At the r2SCAN+rVV10 level, MgCdZnTe3(010) in No. 44 (d_slab = 8.9 Å) shows an electron affinity of 3.41 eV.
At the r2SCAN+D3(BJ)-ATM level, Rh5Zn in No. 123 shows a formation energy of -0.09 eV per atom.
According to PET-OMAD-S (machine-learned potential), ScPt2Zn in No. 194 has a bulk modulus of 149 GPa.
At the DFT-PBEsol level, MgScPd4Ga2 in No. 166 (remark: without LO-TO splitting) shows a highest zone-center phonon frequency of 288 cm⁻¹.
According to DFT-PBEsol, Ta2NbW5(100) in No. 139 (d_slab = 11.3 Å) has a work function of 4.78 eV.
According to DFT-HSE06, the point defect Al_i (q = 0) in In3AlPAs3 in No. 6 (relative to the pure elements, supercell of 32 atoms) (remark: doubtful: it includes the strain energy of another functional's geometry) has a formation energy of 3.42 eV.
At the DFT-r2SCAN level, the point defect Ti_Al (q = 0) (site 2 of 2) in TiMnIr2Co2Al2 in No. 115 (32-atom supercell) shows a density of states within about 0.4 eV of the Fermi level of 0.199 states/eV per atom, a spin polarisation near the Fermi level of 84.40 %, a net spin moment of the cell of 21 μB and a largest spin moment on one atom of 3.485 μB.
At the TM level, the point defect Cr_Sn in ilmenite-type cadmium metastannate (sublattice concentration 1/8) shows a net spin moment of the cell of 2 μB and a largest spin moment on one atom of 1.888 μB.
According to TM, ZrNiSi in P4/nmm has a calculated band gap of 0.00 eV.
According to r2SCAN+rVV10, a sheet of Hf4TiSSe9 in Cm (1 layer) (remark: doubtful: differences from other cells or methods may come from unequal k-meshes, smearings or other settings) has a cleavage energy of 0.31 J/m².
According to PET-OMat-S (machine-learned potential), α-manganese sulfide in No. 225 has a shear modulus (Hill average) of 51.71 GPa, a Young's modulus (Hill average) of 121.3 GPa, an elastic constant C11 of 148.1 GPa, an elastic constant C12 of 18.53 GPa, an elastic constant C44 of 44.45 GPa and a Poisson's ratio (Hill average) of 0.173. In the lab, it shows a C11 of 143 GPa (NaCl structure), a C12 of 74 GPa (NaCl structure) and a C44 of 52 GPa (NaCl structure).
According to DFT-PBEsol, WCr3(110) in No. 225 (d_slab = 8.2 Å) has a mean distance to the nearest neighbour of 2.426 Å, a distance between the film's outermost nuclei of 6.232 Å and a shortest distance between two atoms of 2.404 Å.